Computed values

| formula | symmetry | method | result |
|---|---|---|---|
| In2Ni9Nd | P4/mbm, no. 127 | r²SCAN | electrons per atom (filled shells, Nd 5d) 2.5; band centre from the Fermi level (filled shells, Nd 5d) -2.80 eV; electrons per atom (filled shells, Ni 3d) 8.8; band centre from the Fermi level (filled shells, Ni 3d) -2.07 eV; electrons per atom (filled shells, In 5s) 1.2; band centre from the Fermi level (filled shells, In 5s) -6.69 eV |
| PdRh4Zr5 | P4/mmm, no. 123 | r²SCAN | states at the Fermi level per eV per atom of its element (Zr 4d) 0.91; states at the Fermi level per eV per atom of its element (Rh 4d) 0.61; states at the Fermi level per eV per atom of its element (Pd 4d) 0.25 |
| Sr2PdCmO6 | P2_1/c, no. 14 | r²SCAN | electrons per atom (filled shells, Pd 4d) 7.8; band centre from the Fermi level (filled shells, Pd 4d) -3.86 eV; electrons per atom (filled shells, Cm 6d) 1.5; band centre from the Fermi level (filled shells, Cm 6d) -3.34 eV; electrons per atom (filled shells, Cm 5f) 6.9; band centre from the Fermi level (filled shells, Cm 5f) -1.89 eV |
| AgIrSc4 | F-43m, no. 216 | r²SCAN | interband ε2 (3 eV) 11; interband ε2 (5 eV) 6.7 |
| AgAu2F12 | P-1 | r2SCAN+rVV10 shifted to the HSE06 gap | refractive index at long wavelengths 1.94; electronic permittivity 3.77; refractive index at 589 nm 2.07; birefringence at long wavelengths 0.101; birefringence at 589 nm 0.165; onset of direct absorption at 1 per μm 2.46 eV |
| BaLa2O4 | Pnma | HSE06 | calculated least direct gap 4.62 eV; calculated band gap with spin-orbit coupling 4.50 eV |
| CuNdSrSe2S | Cmcm, no. 63 | r²SCAN | distance to the next valence band 0.00 eV |
| MnN2H4SO4 | Pccn, no. 56 | r²SCAN | distance to the next valence band of its spin 0.00 eV |